Simulation summary

splitting of chemisorbed C2H5 into adsorbed C2H4 and a hydrogen adatom on Al-terminated Al3Ti(110)
functional: harmonic transition-state theory on r2SCAN+rVV10//rev-vdW-DF2
remark: the same calculation in rev-vdW-DF2 missed its lab check on barriers
log10(k_1/s⁻¹), forward step, T = 200 °C: -0.1
log10(k_1/s⁻¹), forward step, T = 300 °C: 2.1
log10(k_1/s⁻¹), forward step, T = 400 °C: 3.7
log10 of the backward rate constant in site⁻¹ s⁻¹ at 300 °C and unit coverages: 7.2

O2_ad → 2 O_ad on Ir(111) with a preadsorbed O layer of 9.7 atoms nm⁻², 1.03 nm² cell
functional: harmonic transition-state theory on optB88-vdW//rev-vdW-DF2
remark: the same calculation in rev-vdW-DF2 missed its lab check on clean surfaces' barriers; the layer rearranges into a higher form than its reference, and a lower one may exist; the barrier may be too high, as the path starts above the reactants' lowest state; the search may have missed a lower arrangement of the layer
log10(k_1/s⁻¹), forward step, T = 200 °C: 9.3
log10(k_1/s⁻¹), forward step, T = 300 °C: 9.9
log10(k_1/s⁻¹), forward step, T = 400 °C: 10.4

elementary step AlCl2I* → AlClI* + Cl* at the Al/Ni-terminated (110) surface of NiAl
functional: harmonic transition-state theory on RPBE//rev-vdW-DF2
remark: a pose with a barely broken bond is lower
log10(k_1/s⁻¹), forward step, T = 200 °C: 8.0
log10(k_1/s⁻¹), forward step, T = 300 °C: 8.9
log10(k_1/s⁻¹), forward step, T = 400 °C: 9.4

splitting of chemisorbed OSiO into adsorbed SiO and an oxygen adatom on Si-terminated CoSi2(111)
functional: harmonic transition-state theory on RPBE//rev-vdW-DF2
log10(k_1/s⁻¹), forward step, T = 200 °C: -1.3
log10(k_1/s⁻¹), forward step, T = 300 °C: 1.3
log10(k_1/s⁻¹), forward step, T = 400 °C: 3.1
log10 of the backward rate constant in site⁻¹ s⁻¹ at 300 °C and unit coverages: 11.1

release of N,N'-dimethylacetamidinate from adsorbed Al(Me-amd)(CH3)2 as Me-amd*, leaving Al(CH3)2*, on Al/Co-terminated CoAl(110), Me-amd: N,N'-dimethylacetamidinate
functional: harmonic transition-state theory on rev-vdW-DF2
remark: this method missed its lab check on barriers; a bond is so stretched that an adsorbate may be little more than its pieces; the barrier may be far too high, as the path may not begin at the reactant's lowest pose
log10(k_1/s⁻¹), forward step, T = 200 °C: 6.2
log10(k_1/s⁻¹), forward step, T = 300 °C: 7.2
log10(k_1/s⁻¹), forward step, T = 400 °C: 7.8

the reaction AlF2* → AlF* + F* on Mo(321)
functional: harmonic transition-state theory on optB88-vdW//rev-vdW-DF2
remark: the same calculation in rev-vdW-DF2 missed its lab check on barriers
log10(k_1/s⁻¹), forward step, T = 200 °C: 11.1
log10(k_1/s⁻¹), forward step, T = 300 °C: 11.4
log10(k_1/s⁻¹), forward step, T = 400 °C: 11.5
log10 of the backward rate constant in site⁻¹ s⁻¹ at 300 °C and unit coverages: 9.0

step in which adsorbed CH3CH2C(O)CHCHCHCH and adsorbed O react to give adsorbed CH3CHC(O)CHCHCHCH and adsorbed OH on Ni(111)
functional: harmonic transition-state theory on r2SCAN+rVV10//rev-vdW-DF2
remark: the same calculation in rev-vdW-DF2 missed its lab check on barriers; the barrier may be too low, as DFT didn't follow the whole path
lg(k_f/s⁻¹) at 200 °C, site-normalised, unit coverages: 6.7
lg(k_f/s⁻¹) at 300 °C, site-normalised, unit coverages: 7.8
lg(k_f/s⁻¹) at 400 °C, site-normalised, unit coverages: 8.5

RhCl(PF3)2(a) → Rh(PF3)2(a) + Cl(a) on the Rh(111) surface with a preadsorbed hydrogen density of 5.1 atoms/nm², 1.57 nm² cell
functional: harmonic transition-state theory on optB88-vdW//rev-vdW-DF2
remark: the same calculation in rev-vdW-DF2 missed its lab check on clean surfaces' barriers; it may split as it lands; may be too fast, as any rise to the separated fragments isn't counted
log10(k_1/s⁻¹), forward step, T = 200 °C: 12.0
log10(k_1/s⁻¹), forward step, T = 300 °C: 12.2
log10(k_1/s⁻¹), forward step, T = 400 °C: 12.3